WC run on (100) tetragonal As2GaPd7 surface [#139], 3.9 Å thick layer finished: E_vac − EF = 4.64 eV
DFT (r2SCAN) run on (110) tetragonal HfNiPd surface [#107], 11.6 Å thick layer finished: calculated energy gap = 0.00 eV
DFT-LDA run on tetragonal Ga4InMg11Y16 [#139] finished: density of states N(E) averaged over approximately EF ± 0.4 eV = 0.875 states/eV per atom
DFT (PBEsol) run on tetragonal La2MgZn [#123], Y replacing La, 1 out of 16 finished: density of states N(E) averaged over approximately EF ± 0.4 eV = 0.938 states/eV per atom
DFT (PBEsol) run on CuIn2AsTe2 [I-4m2], (100) surface, 8.7 Å film finished: E_vac − E_CBM = 4.14 eV
DFT (r2SCAN) run on orthorhombic Mo4NbTi [#65] finished: formation energy = -0.15 eV per atom
DFT-LDA run on Ba3SrTa2O9 [P63/m], neutral Sr-on-Ta antisite, 30-atom cell, from the pure elements (remark: doubtful: it includes the strain energy of another functional's geometry) finished: energy of formation = 8.93 eV
DFT (PBEsol) run on monoclinic CoGa2Mg [#14] finished: Debye temperature from elastic constants = 413.7 K
r2SCAN-L run on tetragonal CuO2Sr, Te replacing Cu, 1 out of 8 (remark: doubtful: it includes the strain energy of another functional's geometry) finished: substitution energy = 0.45 eV
HISS run on (11-20) rhombohedral Hg2MgTe5Zn2 surface [#160], 4.5 Å thick layer finished: E_vac − E_CBM = 3.15 eV
HSE06+D3 run on monoclinic S4ScTa [#10] finished: volume per atom = 21.6 Å³ per atom
hybrid DFT (HSE06) run on (101) tetragonal HfSi2Ti2 surface [#127], 10.5 Å thick layer finished: density of states N(E) averaged over approximately EF ± 0.2 eV = 0.534 states/eV per atom
DFT (r2SCAN) run on (010) monoclinic Al5Co4Si surface [#12], 5.9 Å thick layer finished: avg. NN distance rNN = 2.340 Å, slab thickness d between the centres of the outermost atoms = 4.029 Å, closest atom–atom distance = 2.246 Å
DFT-LDA run on tetragonal Ag2CuNTe4 [#113] finished: formation energy = 0.29 eV per atom
DFT (r2SCAN) run on tetragonal Hf2Pt9Ti [#123], neutral missing Pt atom (site 3 of 4), periodic cell with 24 atoms finished: average outward breathing displacement of the defect's nearest neighbours = -0.022 Å, maximum host-atom displacement = 0.042 Å
DFT (r2SCAN) run on rhombohedral AsCdNTh [#166], C replacing N, 1 out of 8 finished: substitution energy = 3.83 eV
r2SCAN+D3(BJ) run on monoclinic iodine (I) [#13], neutral vacancy (site 2 of 2), periodic cell with 32 atoms finished: net spin magnetic moment per cell = 1 Bohr magnetons, largest atomic spin magnetic moment = 0.134 Bohr magnetons
DFT (PBEsol) run on (10-10) hexagonal NiScTi surface [#189], 14.5 Å thick layer finished: density of states N(E) averaged over approximately EF ± 0.2 eV = 1.008 states/eV per atom
DFT (PBEsol) run on triclinic Cs2K4PdPt3Rb2Te8 [#1] finished: formation energy = -0.78 eV per atom
PET-OMAD-S (machine-learned potential) run on monoclinic AsMo3P6SbW [#8] finished: shear modulus (VRH average) = 99.14 GPa, E_Hill = 248.6 GPa, ω_max(Γ) of the simulation cell = 466.0 cm⁻¹, E_mix (ref. WMo3P6As2 and WMo3P6Sb2, both Cm) = 1.097 meV/atom, Poisson's ratio (Voigt–Reuss–Hill average) = 0.254, vL (polycrystal) = 6.270 km s⁻¹
PET-OMAD-S (machine-learned potential) run on Pd13Cu3 [Amm2], neutral C interstitial, 32-atom cell, Pd-rich finished: energy of formation = 0.66 eV
DFT (r2SCAN) run on monoclinic HfSi2Ti [#5] finished: bulk modulus = 156 GPa
DFT (r2SCAN) run on (001) orthorhombic Ba2Bi2Sn surface [#71], 5.1 Å thick layer finished: E_vac − EF = 1.89 eV
PET-OMat-S (machine-learned potential) run on hexagonal GaHf3Sb2Zr3 [#189] finished: C44 = 67.54 GPa, Poisson's ratio (Voigt–Reuss–Hill average) = 0.272, vL (polycrystal) = 4.540 km s⁻¹, transverse sound velocity vt of the polycrystalline aggregate = 2.541 km s⁻¹, Debye temperature from elastic constants = 301.8 K
rSCAN run on triclinic Al11FeLa [#2] finished: density of states N(E) averaged over approximately EF ± 0.4 eV = 0.434 states/eV per atom
DFT (PBEsol) run on wurtz-stannite AgCd2GaS4, Bi replacing S (site 3 of 3), 1 out of 16 finished: net spin magnetic moment per cell = 1 Bohr magnetons
DFT (PBEsol) run on L12 CoNi3 [Pm-3m] finished: density of states N(E) averaged over approximately EF ± 0.4 eV = 1.344 states/eV per atom, spin polarization ratio near the Fermi energy = -75.28 %, largest atomic spin magnetic moment = 1.745 Bohr magnetons [measured: CoNi3 (Fm-3m): ordered moment 1.9 μB (for Co, neutron diffraction)]
DFT (PBEsol) run on (100) tetragonal BiLaNi2Sb surface [#129], 9.1 Å thick layer finished: density of states N(E) averaged over approximately EF ± 0.2 eV = 0.641 states/eV per atom
hybrid DFT (HSE06) run on Ca4BiTe2Br [I4/mmm], (100) surface, 9.4 Å film finished: E_vac − E_CBM = 2.33 eV
optB88-vdW run on cubic PdTa3 [#223], neutral antisite Pd on the Ta sublattice, periodic cell with 32 atoms finished: density of states N(E) averaged over approximately EF ± 0.4 eV = 0.916 states/eV per atom
SevenNet-0 (machine-learned potential) run on (010) monoclinic AgAu4Sn surface [#12], 13.2 Å thick layer finished: surface formation energy = 0.70 J m⁻²
HSE03 run on tetragonal Ga3LaZn [#107] finished: density of states N(E) averaged over approximately EF ± 0.4 eV = 0.225 states/eV per atom